First-principles data

According to transition-state theory on rev-vdW-DF2//r2SCAN+rVV10, the reaction O-H* + Ru(acac)3 → O-Ru(acac)2* + Hacac (Ru(acac)3 = tris(acetylacetonato)ruthenium) on amorphous HfO<sub>2</sub> with 6.7 OH/nm² (surface cell area 2.39 nm², p = 10 Pa) (remark: this method missed its lab check on sticking probabilities; one patch of a glass that a learned potential made) has an activation energy for reaction out of the adsorbed state from the Arrhenius equation at 250 °C of 1.30 eV, a log10 of the rate constant from the adsorbed state in s⁻¹ at 250 °C of 0.3, a log10 of the backward rate constant (s⁻¹) at 250 °C of 7.2 and a log10 of the probability of reaction per gas-surface collision at 250 °C of -10.1.